{"formula": "ThB2O5", "sg": "P21/m", "xc": "DFT-r2SCAN", "magnetization M [μ_B/atom]": 0.0}
{"formula": "LiAuGeO4", "sg": "C2/c", "xc": "DFT-r2SCAN", "magnetization M [μ_B/atom]": 0.0}
{"formula": "K3 N3 Os1", "sg": "#63", "xc": "r2SCAN+rVV10", "magnetization M [μ_B/atom]": 0.0}
{"formula": "Bi1 Na1 Tl2", "sg": "#123", "xc": "DFT-r2SCAN", "magnetization M [μ_B/atom]": 0.0}
{"formula": "Ca1 O4 S1", "sg": "#121", "xc": "DFT-HSE06", "magnetization M [μ_B/atom]": 0.0}
{"formula": "Ag1 S4 Ti2", "sg": "#12", "xc": "DFT-r2SCAN", "remark": "the magnetic order is undecided", "magnetization M [μ_B/atom]": 0.1}
{"formula": "YCo", "sg": "P63/mmc", "xc": "DFT-r2SCAN", "magnetization M [μ_B/atom]": 0.0, "expt.": "YCo (amorphous): saturation moment per atom 0.3 μB (film, 4.2 K)"}
{"formula": "ZrMoF6", "sg": "I4/mmm", "xc": "DFT-r2SCAN", "magnetization M [μ_B/atom]": 0.0}
{"formula": "LiRu4ZnP4", "sg": "P4/mmm", "xc": "DFT-r2SCAN", "magnetization M [μ_B/atom]": 0.0}
{"formula": "Ba2 Cu4 La2 O9", "sg": "#38", "xc": "DFT-r2SCAN", "magnetization M [μ_B/atom]": 0.0}
{"formula": "Fe2Al2Si", "sg": "I4/mmm", "xc": "DFT-PBEsol", "magnetization M [μ_B/atom]": 0.0}
{"formula": "RaBaFeTeO6", "sg": "I-4m2", "xc": "r2SCAN+U", "magnetization M [μ_B/atom]": 0.0}
{"formula": "Cs1 O6 V1 W1", "sg": "#11", "xc": "DFT-r2SCAN", "magnetization M [μ_B/atom]": 0.0}
{"formula": "Fe1 S6 V2", "sg": "#12", "xc": "DFT-r2SCAN", "magnetization M [μ_B/atom]": 0.0}
{"formula": "Be5 Mn3 S10 Zn2", "sg": "#156", "xc": "r2SCAN+rVV10", "magnetization M [μ_B/atom]": 0.0}
{"formula": "Ge1 Pd2 Sc1", "sg": "#62", "xc": "DFT-r2SCAN", "magnetization M [μ_B/atom]": 0.0}
{"formula": "Ni1 O3 V1", "sg": "#63", "xc": "r2SCAN+U", "magnetization M [μ_B/atom]": 0.0}
{"formula": "Mg1 Na2 Se4 Sn1", "sg": "#10", "xc": "r2SCAN+rVV10", "magnetization M [μ_B/atom]": 0.0}
{"formula": "C2 K2 Mg1 O6", "sg": "#164", "xc": "r2SCAN+rVV10", "magnetization M [μ_B/atom]": 0.0}
{"formula": "full-Heusler Ir2MnSi", "xc": "DFT-PBE", "magnetization M [μ_B/atom]": 1.2}
{"formula": "Ni1 Ta2 Te3", "sg": "#11", "xc": "r2SCAN+rVV10", "magnetization M [μ_B/atom]": 0.0}
{"formula": "C1 Fe3 Nb1 Ti2", "sg": "#141", "xc": "DFT-r2SCAN", "magnetization M [μ_B/atom]": 0.7}
{"formula": "Pb2CdTeO6", "sg": "P21/c", "xc": "DFT-PBE", "magnetization M [μ_B/atom]": 0.0}
{"formula": "Sb1 Se3 Sn1 Tl1", "sg": "#12", "xc": "r2SCAN+rVV10", "magnetization M [μ_B/atom]": 0.0}
{"formula": "YAl(HF2)3F3", "sg": "R3", "xc": "DFT-r2SCAN", "magnetization M [μ_B/atom]": 0.0}
{"formula": "Cl5 Cs1 W1", "sg": "#83", "xc": "r2SCAN+U", "magnetization M [μ_B/atom]": 0.0}
{"formula": "Fe1 Hf2 O12 Ta3", "sg": "#119", "xc": "DFT-PBE", "magnetization M [μ_B/atom]": 0.2}
{"formula": "Ba2 O6 Re1 Zr1", "sg": "#225", "xc": "PBE0", "magnetization M [μ_B/atom]": 0.0}
{"formula": "BaNi2Si2", "sg": "Cmcm", "xc": "DFT-PBE", "magnetization M [μ_B/atom]": 0.0}
{"formula": "HoScPd", "sg": "Pnma", "xc": "DFT-r2SCAN", "remark": "4f moments left out", "magnetization M [μ_B/atom]": 0.0}
{"formula": "Ba1 Ga1 H6 Na1", "sg": "#216", "xc": "DFT-r2SCAN", "magnetization M [μ_B/atom]": 0.0}
{"formula": "Suzuki-type Na6MgCl8", "xc": "DFT-r2SCAN", "magnetization M [μ_B/atom]": 0.0}